DFT results

| Crystal | Space group | Case | Functional | Surface energy [J m-2] |
|---|---|---|---|---|
| MgHg4STe4 | I-4m2 | (100) surface, 6.8 Å film | DFT (r2SCAN) | 0.22 |